Calculated properties

compound  system  method  remark  effective correlation energy U for charge state 0 [eV]
amorphous HfAl2O5  S on O's site, mean over sites  HSE  this method failed its lab check; a learned potential made the glass; only 2 of 6 sites gave a value  4.43